Computed values

formula; system; method; remark; result
zircon-type HfSiO₄; aluminum-for-silicon substitution paired with a missing oxygen atom, charge 0, spin 1/2, about Cs symmetry, nucleus: Al with 3 O at 1.72 Å, part of the defect and with the most spin; r²SCAN on HSE06 geometries; the isotropic part lacks core polarization; "isotropic hyperfine parameter a for ²⁷Al 334 MHz; ²⁷Al anisotropic hyperfine constant b (A∥ = a + 2b) 26.5 MHz"
Nb in the Σ5 (001) twist grain boundary of BCC Mo; solute swapped for a Mo atom 1.7 Å from the plane of the boundary, one per 0.99 nm² of boundary area; r²SCAN; this method missed its lab check; E_seg relative to a substitutional site in bulk Mo (negative if bound) -0.04 eV